First-principles data

Compound; Functional; Remark; Activation barrier relative to the adsorbed reactant [eV]
reaction cyclo[CH2CH2CHCHCH]* → CpH* + H* on Mo/N-terminated β-Mo2N(001); rev-vdW-DF2; this method missed its lab check; 0.38